Calculated properties

Crystal & Symmetry & Case & Theory & Orientationally averaged κ$_{ph}$ at T = 300 K from the BTE with HSE06 force constants [W/mK] & HSE06-BTE phonon thermal conductivity at 300 K, minimised over all directions [W/mK] & Highest-to-lowest directional ratio of lattice thermal conductivity κ$_l$ at 300 K obtained by solving the BTE with HSE06 & Average fractional linewidth Γ/ω at T = 300 K from the HSE06 phonon BTE [%] & Proportion of lattice thermal conductivity due to interband phonon tunnelling at 300 K (Boltzmann transport, HSE06) [%] \\
\hline
ScV3O9 & P21/m & temperature: 300 & Boltzmann equation in the hybrid HSE06 & 3.54 & 2.55 & 1.64 & 2.35 & 15.95 \\